When Na2Pt2B (P4/mbm) is calculated with r2SCAN meta-GGA, the lowest of the three principal plasma energies is 3.76 eV, the integrated solar absorptance A_sol of an optically flat surface is 59 %, the LSPR quality factor −ε′/ε″ (λ = 633 nm) is 0.00, the reflectance (633 nm) is 21 %, the luminous transmittance in daylight (10 nm film) is 59 % and the polarization-dependent reflectance difference (633 nm) is 22 points.

We ran HSE06 hybrid DFT on KNaAl2H8 (R-3m) and found that its theoretical minimum direct energy gap is 6.29 eV.

When LiBi (Pnma) is calculated with r2SCAN+rVV10, the intraband plasma frequency maximised over crystal directions is 8.69 eV and the plasma frequency anisotropy (ω_p,max − ω_p,min) is 6.25 eV.

We ran HSE06 hybrid DFT on Au2BrCl (Pmmn) and found that its theoretical band gap E_g is 3.0 eV.

When KNaRe2N4 (P-3m1) is calculated with r2SCAN meta-GGA, the atomic volume is 11 Å3/atom.

We ran r2SCAN meta-GGA on full-Heusler Rh2HfAl and found that its calculated density is 11.13 g/cm3, its E_hull (compound itself excluded from the hull) is -25 meV/atom and its D(E_F) is 0.87 per eV per atom.

When cesium uranate (Cs2UO4) (I4/mmm) is calculated with r2SCAN+rVV10, the atomic volume is 20 Å3/atom.

We ran r2SCAN+rVV10 on TiO(C2O4) (Immm) and found that its magnetization M is 0.0 μB/atom.

When Na2PdTe2 (Cmc21) is calculated with r2SCAN meta-GGA, the static ε_r is 15.

We ran r2SCAN meta-GGA on HfNbP (Pnma) and found that its formation energy per atom is -1.1 eV/atom.

We ran a learned potential, quasi-harmonic to first order, on a structure that the potential relaxed and DFT didn't on GdMo2Al4 (I4/mmm) and found that its α_c (300 K, MLIP) is 8.3 ppm/K.

When YBF (R-3m) is calculated with r2SCAN+rVV10, the calculated density is 5.08 g/cm3, the E_hull (compound itself excluded from the hull) is 108 meV/atom, the cohesive energy E_c is 6.08 eV/atom and the D(E_F) is 0.30 per eV per atom.

We ran r2SCAN meta-GGA on LuSiB3O8 (P21/c) and found that its calculated density is 4.99 g/cm3, its E_hull (compound itself excluded from the hull) is 19 meV/atom and its cohesive energy E_c is 6.83 eV/atom.

When LiMnB4 (P6/mmm) is calculated with DFT (PBE), the formation energy per atom is -0.2 eV/atom.

We ran r2SCAN+rVV10 on HoCCl (C2/m) and found that its average basal-plane plasma frequency ω_pl is 4.97 eV.

When SbAsO4 (P21/m) is calculated with DD-RSH-CAM with spin-orbit coupling, the theoretical band gap E_g is 6.0 eV.

When Cs2TlYBr6 (Fm-3m) is calculated with r2SCAN+rVV10, the atomic volume is 41 Å3/atom.

We ran r2SCAN+rVV10 on Dy2MgO2Cl4 (R-3m) (temperature: 300) and found that its direction-averaged phonon thermal conductivity of the isotopically pure crystal at room temperature from the Boltzmann transport equation with r2SCAN is 9.13 W/(m·K), its proportion of heat-carrying phonon scattering due to four-phonon interactions in an r2SCAN BTE calculation at room temperature is 7 % and its phonon mean-free-path at a normalised accumulated thermal conductivity of 0.5 at room temperature (Peierls–Boltzmann equation, r²SCAN) is 34.4 nm.

When sodium bismuth sulfide (NaBiS2) (C2/c) is calculated with r2SCAN meta-GGA (remark: without LO-TO splitting), the highest Γ-point phonon frequency is 233 cm⁻¹.

When Sb2O2ICl (Cm) is calculated with r2SCAN+rVV10, the magnetization M is 0.0 μB/atom.

When MoBr2F (C2/m) is calculated with rev-vdW-DF2, the calculated density is 4.98 g/cm3 and the E_hull (compound itself excluded from the hull) is 45 meV/atom.

We ran r2SCAN meta-GGA on Sm3AgSnS7 (P63) and found that its formation energy per atom is -1.6 eV/atom.

When YbIn2Sn (P4/mmm) is calculated with r2SCAN meta-GGA, the calculated density is 8.69 g/cm3, the E_hull (compound itself excluded from the hull) is -4 meV/atom, the cohesive energy E_c is 2.99 eV/atom and the D(E_F) is 0.60 per eV per atom.

When Y5Ir2Pb (I4/mcm) is calculated with r2SCAN+rVV10, the atomic volume is 25 Å3/atom.